With vdW-DF-cx, we obtain for Zn4SnSi3P8 in C2, #5 (remark: doubtful: it includes the strain energy of another functional's geometry) a ΔH_mix relative to ZnSnP2 (I-42d) and ZnSiP2 (I-42d) of 12.8 meV per atom.